{"formula": "NaCu2H3S2O10", "sg": "C2/m", "xc": "r²SCAN", "distance to the next valence band of its spin [eV]": 0.29}
{"formula": "CuAgNaF6", "sg": "No. 102", "xc": "r²SCAN", "distance to the next valence band of its spin [eV]": 0.26}
{"formula": "CuFe2(AsO4)2(OH)2", "sg": "P-1", "xc": "r2SCAN+U", "distance to the next valence band of its spin [eV]": 0.01}
{"formula": "AgGdRaS3", "sg": "No. 12", "xc": "r2SCAN+rVV10", "distance to the next valence band of its spin [eV]": 0.39}